First-principles data

Si in Fd-3m, Au_Si at the 60° perfect dislocation, Burgers vector 1/2⟨110⟩, line along ⟨110⟩, glide plane (111), core structure: glide set, with a 5/7 ring and its core atoms paired along the line, one defect per 15.4 Å of line by dielectric-dependent r2SCAN hybrid on r2SCAN geometries (remark: the same calculation in r2SCAN missed its lab check) => defect–dislocation binding energy for q = 0, positive for attraction 1.65 eV
Ge in Fd-3m, lead on the germanium site at the undissociated screw dislocation, Burgers vector 1/2⟨110⟩, line along ⟨110⟩, core structure: glide set, reconstructed with a double period, one defect per 16.1 Å of line by HSE06 on r2SCAN geometries (remark: the same calculation in r2SCAN missed its lab check in Si; the clean core has a lower form, which was corrected for; an electronic state is unsure) => E_b to the dislocation (E_b > 0 attractive), E_F − E_VBM = 0.17 eV 0.32 eV, E_b to the dislocation (E_b > 0 attractive), E_F − E_VBM = 0.42 eV 0.32 eV
Pd in Fm-3m, substitutional Nb on the Pd site at the 1/2⟨110⟩ edge dislocation, dislocation with b = 1/2⟨110⟩ lying along ⟨112⟩ in the (111) slip plane, defect–image distance 9.5 Å along the line by RPBE on PBEsol geometries (remark: the same calculation in r2SCAN missed its lab check in other metals) => defect–dislocation interaction energy, with attraction counted as positive 0.00 eV
GaAs in F-43m, C on Ga's site at the Ga core of the Lomer edge dislocation, Burgers vector 1/2⟨110⟩, line along ⟨110⟩, glide plane (001), core structure: 5/7 ring, one defect per 16.0 Å of line by HSE06 on r2SCAN geometries (remark: the same calculation in r2SCAN missed its lab check in Si; includes the potential of a charged line, which depends on the cell; the crystal between the cell's cores is strongly sheared) => defect–dislocation binding energy for q = +1, positive for attraction 2.27 eV
Ta in Im-3m, Y substituting for Ta at a ⟨100⟩ edge dislocation, Burgers vector b = ⟨100⟩, ξ = ⟨011⟩, glide on (011), linear defect density of 1 per 9.3 Å by RPBE on PBEsol geometries (remark: the same calculation in r2SCAN missed its lab check) => defect–dislocation interaction energy, with attraction counted as positive 2.25 eV
InP in F-43m, Si_P substitutional defect in the P core of a pure-edge Lomer dislocation, Burgers vector 1/2⟨110⟩, line along ⟨110⟩, glide plane (001), core structure: 5/7 ring, one defect per 16.7 Å of line by HSE06 on r2SCAN geometries (remark: the same calculation in r2SCAN missed its lab check in Si; includes the potential of a charged line, which depends on the cell; the crystal between the cell's cores is strongly sheared) => E_b to the dislocation (E_b > 0 attractive), E_F − E_VBM = 0.44 eV 0.89 eV, E_b to the dislocation (E_b > 0 attractive), E_F − E_VBM = 0.91 eV 0.89 eV
GaSb in F-43m, Si on Ga's site at the Ga core of the 30° Shockley partial, Burgers vector 1/6⟨112⟩, line along ⟨110⟩, glide plane (111), core structure: glide set, with its core atoms paired along the line, one defect per 17.3 Å of line by r²SCAN (remark: this method missed its lab check in Si; includes the potential of a charged line, which depends on the cell) => E_b to the dislocation (E_b > 0 attractive), E_F − E_VBM = 0.09 eV 0.52 eV, E_b to the dislocation (E_b > 0 attractive), E_F − E_VBM = 0.36 eV 0.52 eV
AlN in P6₃mc, Sc substituting for Al at an a-type threading edge dislocation (TED), Burgers vector 1/3⟨11-20⟩, line along [0001], glide plane (1-100), core structure: 4 ring, one defect per 10.0 Å of line by r²SCAN (remark: this method missed its lab check in Si; the clean core has a lower form, which was corrected for) => defect–dislocation binding energy for q = 0, positive for attraction 2.35 eV
AlSb in F-43m, Cu on Al's site at the Sb core of the 30° Shockley partial, Burgers vector 1/6⟨112⟩, line along ⟨110⟩, glide plane (111), core structure: glide set, with its core atoms paired along the line, one defect per 17.5 Å of line by HSE06 on r2SCAN geometries (remark: the same calculation in r2SCAN missed its lab check in Si; includes the potential of a charged line, which depends on the cell) => defect–dislocation binding energy for q = -2, positive for attraction 0.62 eV, defect–dislocation binding energy for q = -1, positive for attraction 0.79 eV
C in Fd-3m, interstitial helium atom at a 30° Shockley partial dislocation, Burgers vector 1/6⟨112⟩, line along ⟨110⟩, glide plane (111), core structure: glide set, with its core atoms paired along the line, one defect per 10.1 Å of line by dielectric-dependent r2SCAN hybrid on r2SCAN geometries (remark: the same calculation in r2SCAN missed its lab check in Si) => defect–dislocation binding energy for q = 0, positive for attraction 3.49 eV
ZnS in F-43m, Li substituting for Zn at the Zn core of a 30° Shockley partial, Burgers vector 1/6⟨112⟩, line along ⟨110⟩, glide plane (111), core structure: glide set, unreconstructed, one defect per 15.2 Å of line by HSE06 on r2SCAN geometries (remark: the same calculation in r2SCAN missed its lab check in Si; includes the potential of a charged line, which depends on the cell) => E_b to the dislocation (E_b > 0 attractive), E_F − E_VBM = 1.05 eV 0.93 eV, E_b to the dislocation (E_b > 0 attractive), E_F − E_VBM = 2.42 eV 0.93 eV
SiC in P6₃mc, P_Si at the C core of the vacancy-type Frank partial, 4H polytype, b = 1/4[0001], line direction ⟨11-20⟩, fault plane (0001), lowest-energy core found, one defect every 12.3 Å along the line by r²SCAN (remark: this method missed its lab check in Si) => E_b to the dislocation (E_b > 0 attractive), E_F − E_VBM = 0.57 eV 0.62 eV, E_b to the dislocation (E_b > 0 attractive), E_F − E_VBM = 1.74 eV 0.62 eV
GaN in P6₃mc, As substituting for N at an a-type threading edge dislocation (TED), Burgers vector 1/3⟨11-20⟩, line along [0001], glide plane (1-100), core structure: 8 ring, one defect per 10.4 Å of line by HSE06 on r2SCAN geometries (remark: the same calculation in r2SCAN missed its lab check in Si; the clean core has a lower form, which was corrected for; the core shifts or is rebuilt, so it depends on the defects' spacing) => E_b to the dislocation (E_b > 0 attractive), E_F − E_VBM = 0.65 eV 5.31 eV, E_b to the dislocation (E_b > 0 attractive), E_F − E_VBM = 2.84 eV 4.23 eV
Mo in Im-3m, Au substituting for Mo at a ⟨100⟩ edge dislocation, Burgers vector b = ⟨100⟩, ξ = ⟨011⟩, glide on (011), linear defect density of 1 per 8.9 Å by r2SCAN on PBEsol geometries (remark: this method missed its lab check in other metals) => defect–dislocation interaction energy, with attraction counted as positive 1.60 eV
AlAs in F-43m, As on Al's site at the As core of the 90° Shockley partial, Burgers vector 1/6⟨112⟩, line along ⟨110⟩, glide plane (111), core structure: glide set, with the double-period reconstruction, one defect per 16.1 Å of line by HSE06 on r2SCAN geometries (remark: the same calculation in r2SCAN missed its lab check in Si) => binding energy to the dislocation (positive = attractive) for a mid-gap Fermi level, charge state 0 at the core and +1 in the bulk 0.94 eV, defect–dislocation binding energy for q = 0, positive for attraction 1.02 eV
Nb in Im-3m, substitutional Ar on the Nb site at the 1/2⟨111⟩ edge dislocation, dislocation with b = 1/2⟨111⟩ lying along ⟨112⟩ in the (110) slip plane, defect–image distance 8.0 Å along the line by r2SCAN on PBEsol geometries (remark: this method missed its lab check in other metals) => defect–dislocation interaction energy, with attraction counted as positive 1.12 eV